1. Y2Nb2Ge2C (space group I4/mmm): DFT-r2SCAN wavelength of the reflectance dip 440 nm, reflectance at the local minimum of the reflection spectrum 41 %
2. RuBr3 (space group P63/mcm): r²SCAN+rVV10 wavelength of the reflectance dip 390 nm, reflectance at the local minimum of the reflection spectrum 16 %
3. Pt3Ga2 (space group P63/mmc): DFT-r2SCAN wavelength of the reflectance dip 690 nm, reflectance at the local minimum of the reflection spectrum 51 %
4. MoPt2Au (space group P4/mmm): DFT-r2SCAN wavelength of the reflectance dip 400 nm, reflectance at the local minimum of the reflection spectrum 56 %
5. PdSe (space group R3m): DFT-r2SCAN wavelength of the reflectance dip 550 nm, reflectance at the local minimum of the reflection spectrum 56 %
6. La5Bi4Sb (space group I4/m): r²SCAN+rVV10 wavelength of the reflectance dip 660 nm, reflectance at the local minimum of the reflection spectrum 36 %
7. ZrNiCu (space group I4mm): DFT-r2SCAN wavelength of the reflectance dip 470 nm, reflectance at the local minimum of the reflection spectrum 46 %
8. TiV5Mo4 (space group P4/mmm): DFT-r2SCAN wavelength of the reflectance dip 420 nm, reflectance at the local minimum of the reflection spectrum 53 %